First-principles data

* Ca4PdAu in P4/mmm: r2SCAN meta-GGA electronic density of states N(EF) with SO coupling 0.43 per eV per atom
* ordered YTe0.75Se0.25 in Cmmm: r²SCAN+rVV10 electronic density of states N(EF) with SO coupling 0.41 per eV per atom
* MgAg8Au2 in C2/m: r2SCAN meta-GGA electronic density of states N(EF) with SO coupling 0.26 per eV per atom
* La3Rh2Au2Ge4 in Immm: r2SCAN meta-GGA electronic density of states N(EF) with SO coupling 0.54 per eV per atom
* ScTi6Sn4 in R-3m: r2SCAN meta-GGA electronic density of states N(EF) with SO coupling 0.71 per eV per atom
* Pd3Bi in Pmma: r2SCAN meta-GGA electronic density of states N(EF) with SO coupling 0.45 per eV per atom
* BaLa2Pt9 in R-3m: r2SCAN meta-GGA electronic density of states N(EF) with SO coupling 0.70 per eV per atom
* Gd5Au2Sb in I4/mcm: r2SCAN meta-GGA electronic density of states N(EF) with SO coupling 0.93 per eV per atom
* Y2Pt2Al in C2/c: r2SCAN meta-GGA electronic density of states N(EF) with SO coupling 0.69 per eV per atom, atomisation energy per atom including spin-orbit effects 5.63 eV per atom
* Hf3CoGa3Ge2 in P-62m: r2SCAN meta-GGA electronic density of states N(EF) with SO coupling 0.38 per eV per atom
* Ca2YAgAu2In3 in Amm2: r2SCAN meta-GGA electronic density of states N(EF) with SO coupling 0.57 per eV per atom
* CaPuTe2 in P-3m1: r²SCAN+rVV10 electronic density of states N(EF) with SO coupling 0.45 per eV per atom
* BiPtS in P213: r2SCAN meta-GGA electronic density of states N(EF) with SO coupling 0.47 per eV per atom
* TaNb2Mn8Al in P3m1: r2SCAN meta-GGA electronic density of states N(EF) with SO coupling 0.67 per eV per atom, atomisation energy per atom including spin-orbit effects 4.22 eV per atom
* Pu3Pd4 in R-3: r2SCAN meta-GGA electronic density of states N(EF) with SO coupling 0.96 per eV per atom
* RuPtP in Pnma: r2SCAN meta-GGA electronic density of states N(EF) with SO coupling 0.31 per eV per atom, atomisation energy per atom including spin-orbit effects 5.43 eV per atom